Calculated properties

At the r²SCAN level, an O atom (of a hydroxyl; neighbours Ga at 1.99 Å (which has 5 O), Zn at 2.09 Å (5 O); H at 0.974 Å; 0.97 Å from the defect) at interstitial H (charge -1; as a hydroxyl; nearest metals Ga at 2.5 Å, Ga at 2.5 Å, Ga at 2.5 Å, Zn at 2.6 Å and Ga at 3.2 Å) in amorphous gallium-zinc oxide (5:1 Ga:Zn) (remark: not checked against measurements; a learned potential made the glass; metals trap two of the electrons; without the cell's charged background, about 0.2 eV higher per unit of positive charge; with the core hole its sign may differ) shows a ΔEB(O 1s, initial state) with respect to the pristine-film O average of 0.27 eV and a ΔEB(O 1s, initial state) with respect to the same site in the defect-free cell of -0.09 eV. According to r²SCAN, an O atom (bonded to 3 Ga; 2.83 Å from the defect) at an O vacancy with one H 2.9 Å away (charge -1; as H on metal; the missing O was bonded to 4 Ga; the metals nearest to the vacant site are Ga at 1.4 Å, Ga at 1.5 Å, Ga at 2.4 Å, Ga at 3.5 Å and Ga at 3.8 Å) in amorphous indium-gallium oxide (1:5 In:Ga) (remark: not checked against measurements; a learned potential made the glass; metals trap two of the electrons, and in HSE06 such forms are almost never as stable as charge +1; without the cell's charged background, about 0.2 eV higher per unit of positive charge; with the core hole its sign may differ) has a ΔEB(O 1s, initial state) with respect to the pristine-film O average of 0.03 eV and a ΔEB(O 1s, initial state) with respect to the same site in the defect-free cell of -0.13 eV.